At the transition-state theory on PBEsol with r2SCAN+rVV10's prefactor level, a single Ru adatom on Cu(111) with Bi in a quarter of its top layer (remark: not checked against measurements; the adatom is metastable, as it's lower once it enters or rearranges the surface; functionals disagree on its spin; the added element's arrangement is assumed) shows a per-path rate constant for hopping in the lowest-barrier direction at 25 °C of 38 s⁻¹, a per-path rate constant for hopping in the lowest-barrier direction at 100 °C of 5700 s⁻¹, a per-path rate constant for hopping in the lowest-barrier direction at 250 °C of 1.7e+06 s⁻¹ and a per-path rate constant for hopping in the lowest-barrier direction at 400 °C of 4.1e+07 s⁻¹.

According to transition-state theory on RPBE with r2SCAN+rVV10's prefactor, an isolated Ag adatom on H-covered Ru(0001) (1 ML H, fcc sites) (remark: the same calculation in r2SCAN+rVV10 missed its lab check on barriers) has a per-path rate constant for hopping in the lowest-barrier direction at 25 °C of 8.3e+08 s⁻¹, a per-path rate constant for hopping in the lowest-barrier direction at 100 °C of 3.6e+09 s⁻¹, a per-path rate constant for hopping in the lowest-barrier direction at 250 °C of 2e+10 s⁻¹ and a per-path rate constant for hopping in the lowest-barrier direction at 400 °C of 5e+10 s⁻¹.